Simulation summary

[AM05] potassium hexafluorobromate (KBrF₆) (R3̄m): isotropic shear modulus μ (Hill approximation) = 5.86 GPa, E_VRH = 15.80 GPa, C11 = 26.85 GPa, C12 = 16.82 GPa, C13 = 8.73 GPa
[PET-OMat-S (machine-learned potential)] Ta2Co3NiSi4 (P-4m2): isotropic shear modulus μ (Hill approximation) = 86.71 GPa, E_VRH = 227.4 GPa, C11 = 285.7 GPa, C12 = 156.7 GPa, C13 = 150.8 GPa, C33 = 323.4 GPa
[SevenNet-l3i5 (machine-learned potential)] TiZnIn2 (P4/mmm): isotropic shear modulus μ (Hill approximation) = 14.28 GPa, E_VRH = 40.18 GPa, C11 = 86.07 GPa, C12 = 60.77 GPa, C13 = 63.68 GPa, C33 = 102.3 GPa
[optB88-vdW] BiBa₃As₄ (Immm): isotropic shear modulus μ (Hill approximation) = 17.86 GPa, E_VRH = 46.37 GPa, ν_VRH = 0.298, vL (polycrystal) = 3.366 km s⁻¹, transverse elastic wave velocity in the polycrystal = 1.805 km s⁻¹, Debye characteristic temperature from elastic data = 183.7 K
[DFT (r2SCAN)] ScRb₂SbSe₄ (P2/m): isotropic shear modulus μ (Hill approximation) = 24.48 GPa, E_VRH = 61.06 GPa, ν_VRH = 0.247, vL (polycrystal) = 3.972 km s⁻¹, transverse elastic wave velocity in the polycrystal = 2.301 km s⁻¹
[rVV10] C₆H₅FN₂S₂ (P2₁/c): isotropic shear modulus μ (Hill approximation) = 4.89 GPa, E_VRH = 13.15 GPa, ν_VRH = 0.344
[EAM (force field)] Co₃Ta (Pmmn): isotropic shear modulus μ (Hill approximation) = 79.38 GPa, E_VRH = 213.2 GPa, ν_VRH = 0.343, vL (polycrystal) = 5.241 km s⁻¹, transverse elastic wave velocity in the polycrystal = 2.562 km s⁻¹, Debye characteristic temperature from elastic data = 371.4 K
[PET-OMAD-S (machine-learned potential)] Cu4Cd3PbBi4 (P-43m): isotropic shear modulus μ (Hill approximation) = 16.24 GPa, E_VRH = 44.91 GPa, C11 = 97.51 GPa, C12 = 47.35 GPa, C44 = 12.05 GPa, ν_VRH = 0.383
[DFT (PBEsol)] Cs2NaAsF6 (Fm-3m): isotropic shear modulus μ (Hill approximation) = 20.18 GPa, E_VRH = 51.51 GPa, C11 = 62.72 GPa, C12 = 26.23 GPa, C44 = 21.58 GPa
[PET-OMat-S (machine-learned potential)] TiInNaF₆ (P312): isotropic shear modulus μ (Hill approximation) = 8.26 GPa, E_VRH = 22.00 GPa, C11 = 42.08 GPa, C12 = 24.13 GPa, C13 = 14.19 GPa, C33 = 22.77 GPa
[MACE-MPA-0 (machine-learned potential)] ZnNi₂Co (P4mm): isotropic shear modulus μ (Hill approximation) = 75.05 GPa, E_VRH = 196.9 GPa, C11 = 292.7 GPa, C12 = 76.70 GPa, C13 = 152.9 GPa, C33 = 220.0 GPa
[PET-OMat-S (machine-learned potential)] Pt₂LaCaSi₄ (Amm2), keeping the CaLaNi₂Si₄ lattice: isotropic shear modulus μ (Hill approximation) = 57.50 GPa, E_VRH = 154.5 GPa, ν_VRH = 0.343, vL (polycrystal) = 5.460 km s⁻¹, transverse elastic wave velocity in the polycrystal = 2.667 km s⁻¹, Debye characteristic temperature from elastic data = 343.6 K
[PET-MAD-S 1.6 (machine-learned potential)] CsBrF₂ (P6₃/mmc), keeping the CsIF₂ lattice: isotropic shear modulus μ (Hill approximation) = 2.10 GPa, E_VRH = 5.93 GPa, C11 = 18.09 GPa, C12 = 8.62 GPa, C13 = 8.20 GPa, C33 = 18.50 GPa
[PET-OMat-S (machine-learned potential)] ZnY2Cu2 (P4/mbm): isotropic shear modulus μ (Hill approximation) = 20.21 GPa, E_VRH = 55.30 GPa, C11 = 86.63 GPa, C12 = 72.36 GPa, C13 = 50.32 GPa, C33 = 109.0 GPa
[PET-OMat-S (machine-learned potential)] Sc2GeSe4 (P-1): isotropic shear modulus μ (Hill approximation) = 24.24 GPa, E_VRH = 61.94 GPa, maximum zone-centre phonon frequency ω_max of the modelled cell = 283.8 cm-1, energy relative to the C2/m ordering = 13.93 meV per atom, ν_VRH = 0.278, vL (polycrystal) = 4.137 km s⁻¹
[PET-OMat-S (machine-learned potential)] GaHf₃C (Cmcm): isotropic shear modulus μ (Hill approximation) = 92.09 GPa, E_VRH = 228.2 GPa, ν_VRH = 0.239, vL (polycrystal) = 4.732 km s⁻¹, transverse elastic wave velocity in the polycrystal = 2.771 km s⁻¹, Debye characteristic temperature from elastic data = 355.1 K
[PET-OMat-S (machine-learned potential)] Ag2ZnSnSe2Te2 (C2): isotropic shear modulus μ (Hill approximation) = 14.36 GPa, E_VRH = 38.60 GPa, ν_VRH = 0.344, vL (polycrystal) = 3.281 km s⁻¹, transverse elastic wave velocity in the polycrystal = 1.600 km s⁻¹, Debye characteristic temperature from elastic data = 172.1 K
[PET-OMat-S (machine-learned potential)] LaSc3As4 (Cmmm): isotropic shear modulus μ (Hill approximation) = 43.11 GPa, E_VRH = 108.7 GPa, ν_VRH = 0.261, vL (polycrystal) = 5.069 km s⁻¹, transverse elastic wave velocity in the polycrystal = 2.884 km s⁻¹, Debye characteristic temperature from elastic data = 335.8 K
[AM05] Rb2SBr4 (I4/mmm): isotropic shear modulus μ (Hill approximation) = 4.58 GPa, E_VRH = 11.49 GPa, C11 = 14.19 GPa, C12 = 3.82 GPa, C13 = 4.65 GPa
[PET-OMat-S (machine-learned potential)] Pt3Cu4Sn (C2/m): isotropic shear modulus μ (Hill approximation) = 47.58 GPa, E_VRH = 130.1 GPa, ν_VRH = 0.367, vL (polycrystal) = 4.058 km s⁻¹, transverse elastic wave velocity in the polycrystal = 1.862 km s⁻¹, Debye characteristic temperature from elastic data = 256.2 K
[SevenNet-l3i5 (machine-learned potential)] Cu3FePdNi3 (P4mm): isotropic shear modulus μ (Hill approximation) = 45.50 GPa, E_VRH = 122.8 GPa, C11 = 213.1 GPa, C12 = 87.56 GPa, C13 = 128.5 GPa, C33 = 134.8 GPa
[PET-OMat-S (machine-learned potential)] VNi3 (P63/mmc): isotropic shear modulus μ (Hill approximation) = 94.61 GPa, E_VRH = 246.6 GPa, C11 = 353.1 GPa, C12 = 154.7 GPa, C13 = 121.9 GPa, C33 = 374.9 GPa
[DFT (PBEsol)] CdInAsTe (R3m): isotropic shear modulus μ (Hill approximation) = 19.12 GPa, E_VRH = 50.55 GPa, C11 = 76.25 GPa, C12 = 33.28 GPa, C13 = 30.29 GPa, C33 = 85.97 GPa
[PET-MAD-S 1.6 (machine-learned potential)] Ga₃In₂P₄Sb (R3m): isotropic shear modulus μ (Hill approximation) = 35.37 GPa, E_VRH = 89.79 GPa, C11 = 115.0 GPa, C12 = 41.05 GPa, C13 = 34.56 GPa, C33 = 133.9 GPa
[PET-OMAD-S (machine-learned potential)] Sc₄Sb₂PS (P4/mmm): isotropic shear modulus μ (Hill approximation) = 48.25 GPa, E_VRH = 121.6 GPa, C11 = 205.1 GPa, C12 = 22.82 GPa, C13 = 25.05 GPa, C33 = 204.3 GPa
[PET-OMat-S (machine-learned potential)] Ga₂ZnBaGe (F222), ordered variant in F222: isotropic shear modulus μ (Hill approximation) = 23.93 GPa, E_VRH = 61.19 GPa, maximum zone-centre phonon frequency ω_max of the modelled cell = 189.4 cm-1, energy relative to the I4̄m2 ordering = 1.227 meV per atom, ν_VRH = 0.279, vL (polycrystal) = 3.616 km s⁻¹
[N12] PbSrBa (P4/nmm): isotropic shear modulus μ (Hill approximation) = 10.20 GPa, E_VRH = 26.04 GPa, C11 = 32.20 GPa, C12 = 9.23 GPa, C13 = 14.28 GPa, C33 = 35.76 GPa
[SevenNet-l3i5 (machine-learned potential)] InCo₆Mn₅ (Cmmm): isotropic shear modulus μ (Hill approximation) = 75.07 GPa, E_VRH = 185.6 GPa, ν_VRH = 0.236, vL (polycrystal) = 5.151 km s⁻¹, transverse elastic wave velocity in the polycrystal = 3.026 km s⁻¹, Debye characteristic temperature from elastic data = 429.8 K
[SevenNet-0 (machine-learned potential)] InMn₂CuS₄ (I4̄2m): isotropic shear modulus μ (Hill approximation) = 14.85 GPa, E_VRH = 40.89 GPa, ν_VRH = 0.377, vL (polycrystal) = 4.356 km s⁻¹, transverse elastic wave velocity in the polycrystal = 1.934 km s⁻¹, Debye characteristic temperature from elastic data = 232.7 K
[hybrid DFT (HSE06)] Pt₃Re (P6₃/mmc): isotropic shear modulus μ (Hill approximation) = 117.2 GPa, E_VRH = 312.7 GPa, C11 = 482.5 GPa, C12 = 245.5 GPa, C13 = 204.2 GPa, C33 = 567.8 GPa
[PET-OMat-S (machine-learned potential)] Ti₂Zr₂B₃ (C2/m): isotropic shear modulus μ (Hill approximation) = 60.79 GPa, E_VRH = 155.6 GPa, ν_VRH = 0.280, vL (polycrystal) = 6.342 km s⁻¹, transverse elastic wave velocity in the polycrystal = 3.507 km s⁻¹, Debye characteristic temperature from elastic data = 472.7 K
[SevenNet-l3i5 (machine-learned potential)] La₂Cs₂SSe₃ (P3m1): isotropic shear modulus μ (Hill approximation) = 14.18 GPa, E_VRH = 36.59 GPa, C11 = 51.26 GPa, C12 = 20.94 GPa, C13 = 18.04 GPa, C33 = 45.74 GPa